{"compound": "orthorhombic BaMg3Ga2", "space_group": "Immm", "method": "r2SCAN", "electric field gradient Vzz at Ba [×10²¹ V/m²]": 7.96, "EFG asymmetry parameter η at the Ba site": 0.53, "abs(CQ) for Ba [MHz]": 45.4, "position of the highest-frequency peak in the barium NQR spectrum [MHz]": 23.7}
{"compound": "rhombohedral NaLi2PuBr6", "space_group": "R3", "method": "HSE06", "computed smallest direct gap [eV]": 3.49}
{"compound": "La4SiTe2Se", "space_group": "P2/m", "method": "r²SCAN+rVV10", "electric field gradient Vzz at Si [×10²¹ V/m²]": 0.30, "EFG asymmetry parameter η at the Si site": 0.59, "electric field gradient Vzz at Se [×10²¹ V/m²]": -1.61, "EFG asymmetry parameter η at the Se site": 0.06}
{"compound": "NaDyTe2", "space_group": "R-3m", "method": "r²SCAN+rVV10", "electron band mass [m₀]": 0.45}
{"compound": "orthorhombic Y5Fe2Se2", "space_group": "Cmcm", "method": "r2SCAN", "volume [Å^3/atom]": 23.4}
{"compound": "hexagonal Mg15Al", "space_group": "P-6m2", "method": "r2SCAN", "mean Mg Bader volume [Å³]": 14.7, "mean Al Bader volume [Å³]": 59.1}
{"compound": "monoclinic Na4ZnTeO6", "space_group": "C2", "method": "r²SCAN with spin–orbit coupling", "spin splitting of the valence band [meV]": 9, "magnitude of the conduction-band spin splitting [meV]": 0.00}
{"compound": "orthorhombic Sr2FeCuSn4", "space_group": "Amm2", "method": "r2SCAN", "mean Bader charge on strontium atoms [e]": 1.39, "mean Bader charge on iron atoms [e]": -0.10, "mean Bader charge on copper atoms [e]": -0.40, "mean Bader charge on tin atoms [e]": -0.57}
{"compound": "Ca5Sn3F", "space_group": "I4/mcm", "method": "r2SCAN", "magnetisation μ0M [T]": 0.030, "Fermi-level spin polarization [%]": -23}
{"compound": "monoclinic LaZn3Si2", "space_group": "C2/m", "method": "r2SCAN", "mean La Bader volume [Å³]": 22.2, "mean Zn Bader volume [Å³]": 15.9, "mean Si Bader volume [Å³]": 20.5}
{"compound": "orthorhombic Ag4Au3Sn", "space_group": "Immm", "method": "r2SCAN", "mean imaginary part of the interband dielectric function from 800 to 2500 nm": 37}
{"compound": "monoclinic HAs2PO6", "space_group": "P21/c", "method": "r²SCAN+rVV10", "mean Bader charge on hydrogen atoms [e]": 0.63, "mean Bader charge on arsenic atoms [e]": 1.90, "mean Bader charge on phosphorus atoms [e]": 3.87, "mean Bader charge on oxygen atoms [e]": -1.38}
{"compound": "cubic LiAg2AlF6", "space_group": "Fm-3m", "method": "r2SCAN", "m*_DOS (electrons) [m₀]": 0.48, "electron effective density of states (Nc) at 300 K [per cm³]": 8.4e+18, "E_CB2 − E_CB1 [eV]": 3.09, "hole eff. mass [m₀]": 4.2, "hole DOS effective mass [m₀]": 27, "valence band effective density of states Nv at 300 K [per cm³]": 3.5e+21}
{"compound": "rhombohedral CsTcF6", "space_group": "R-3m", "method": "r2SCAN", "number of 5p electrons per cesium atom in filled states": 6.0, "normalized first moment of the occupied Cs 5p projected density of states about the VBM [eV]": -5.83, "number of 4d electrons per technetium atom in filled states": 4.2, "normalized first moment of the occupied Tc 4d projected density of states about the VBM [eV]": -4.68, "number of 2p electrons per fluorine atom in filled states": 5.5, "normalized first moment of the occupied F 2p projected density of states about the VBM [eV]": -4.07}
{"compound": "trigonal KCdIrCl6", "space_group": "P312", "method": "r²SCAN+rVV10", "mean K Bader volume [Å³]": 21.6, "mean Cd Bader volume [Å³]": 16.2, "mean Ir Bader volume [Å³]": 14.8, "mean Cl Bader volume [Å³]": 30.4}
{"compound": "CeCdI6", "space_group": "P-31m", "method": "r²SCAN+rVV10", "m*_DOS (electrons) [m₀]": 31, "electron effective density of states (Nc) at 300 K [per cm³]": 4.4e+21, "E_CB2 − E_CB1 [eV]": 0.11, "hole eff. mass [m₀]": 1.3, "hole DOS effective mass [m₀]": 2.0, "valence band effective density of states Nv at 300 K [per cm³]": 6.9e+19}
{"compound": "orthorhombic Mg5In", "space_group": "Cmmm", "method": "r2SCAN", "unscreened free-electron (Drude) plasma energy [eV]": 7.57, "minimum principal-axis bare plasma energy ħω_p,min [eV]": 7.51, "lowest plasmon excitation energy [eV]": 11.22, "negative of the ratio of the real to the imaginary part of the permittivity at 633 nm": 2.3, "solar absorptance of an opaque sample [%]": 13, "daylight transmittance of a 10 nm film [%]": 20}
{"compound": "monoclinic TiTa6C3S6", "space_group": "C2/m", "method": "r2SCAN", "slope of ln(magnetic moment) vs. ln(volume)": 1.92, "B [GPa]": 119}
{"compound": "C21H14ClFO2", "space_group": "P-1", "method": "r²SCAN+rVV10", "volume [Å^3/atom]": 10.2}
{"compound": "monoclinic In2Mo2O7(SeO3)2·H2O", "space_group": "C2/c", "method": "r2SCAN", "electric field gradient Vzz at Se [×10²¹ V/m²]": -35.5, "EFG asymmetry parameter η at the Se site": 0.04}
{"compound": "Y3Zr2Sb3", "space_group": "P63/mcm", "method": "r²SCAN+rVV10", "ρλ along the worst axis [×10⁻¹⁶ Ω m²]": 29.8}
{"compound": "monoclinic NaLi2Np3Se6", "space_group": "C2/m", "method": "r2SCAN", "valence band effective density of states Nv at 300 K [per cm³]": 8.5e+19, "energy offset ΔE to the next same-spin valence band [eV]": 0.04, "energy spacing ΔE between the α- and β-spin valence-band tops [eV]": 0.15}
{"compound": "tetragonal AgIn4Sn4", "space_group": "I-42m", "method": "r2SCAN", "number of 5s electrons per tin atom in filled states": 1.5, "DOS-weighted average of E − EF over occupied Sn 5s states [eV]": -6.99, "number of 5p electrons per tin atom in filled states": 2.5, "DOS-weighted average of E − EF over occupied Sn 5p states [eV]": -2.69}
{"compound": "stannite Cu2CdSiTe4", "space_group": "I-42m", "method": "r²SCAN+rVV10", "electric field gradient Vzz at Cu [×10²¹ V/m²]": -0.48, "EFG asymmetry parameter η at the Cu site": 0.00, "abs(CQ) for Cu [MHz]": 2.56, "position of the highest-frequency peak in the copper NQR spectrum [MHz]": 1.28, "electric field gradient Vzz at Cd [×10²¹ V/m²]": 3.50, "EFG asymmetry parameter η at the Cd site": 0.00}
{"compound": "monoclinic RbAgBeBr4", "space_group": "P21/m", "method": "r²SCAN+rVV10", "m*_DOS (electrons) [m₀]": 0.37, "electron effective density of states (Nc) at 300 K [per cm³]": 5.7e+18, "E_CB2 − E_CB1 [eV]": 0.51, "hole eff. mass [m₀]": 2.3, "hole DOS effective mass [m₀]": 6.0, "valence band effective density of states Nv at 300 K [per cm³]": 3.7e+20}
{"compound": "monoclinic CaCuSi2", "space_group": "P21/m", "method": "r2SCAN", "3d-projected local density of states at the Fermi level per eV per calcium atom": 0.19, "3d-projected local density of states at the Fermi level per eV per copper atom": 0.066, "3p-projected local density of states at the Fermi level per eV per silicon atom": 0.20}
{"compound": "tetragonal Tl4Ru2OCl10", "space_group": "I4/mmm", "method": "r²SCAN+rVV10", "magnitude of the Ru spin magnetic moment with spin-orbit coupling [Bohr magnetons]": 0.74}
{"compound": "orthorhombic Ba6Au5Bi", "space_group": "Immm", "method": "r2SCAN", "abs. cross section per particle volume (small sphere in water, 400–700 nm) [μm²/μm³]": 29, "abs. cross section per particle volume (small sphere in water, 700–1350 nm) [μm²/μm³]": 9.7}
{"compound": "Mn3O4F2", "space_group": "P-1", "method": "r²SCAN+U", "m*_DOS (electrons) [m₀]": 1.7, "electron effective density of states (Nc) at 300 K [per cm³]": 5.5e+19, "splitting between the lowest CB and the next like-spin CB [eV]": 0.52, "hole eff. mass [m₀]": 3.8, "hole DOS effective mass [m₀]": 6.4, "valence band effective density of states Nv at 300 K [per cm³]": 4e+20}
{"compound": "monoclinic Mg5Ti13O30", "space_group": "Cm", "method": "r²SCAN+U", "ratio of bulk to shear moduli (K/G)": 2.26, "longitudinal elastic wave velocity (vl) [km s⁻¹]": 8.71, "shear sound velocity [km s⁻¹]": 4.59, "average acoustic velocity [km s⁻¹]": 5.13, "characteristic Debye temperature Θ [K]": 678, "minimum phonon thermal conductivity [W/m·K]": 2.0}
{"compound": "tetragonal Tb2Pd2Sn", "space_group": "P4/mbm", "method": "r2SCAN", "remark": "metallic, and in good metals electrons carry most of the heat", "ratio of bulk to shear moduli (K/G)": 2.90, "longitudinal elastic wave velocity (vl) [km s⁻¹]": 3.79, "shear sound velocity [km s⁻¹]": 1.84, "average acoustic velocity [km s⁻¹]": 2.07, "characteristic Debye temperature Θ [K]": 220, "minimum phonon thermal conductivity [W/m·K]": 0.53}
{"compound": "tetragonal FePt12Al3", "space_group": "P4/mmm", "method": "r2SCAN", "density of states at the Fermi level with spin-orbit coupling [per eV per atom]": 0.69, "E_coh (SOC) [eV per atom]": 5.41}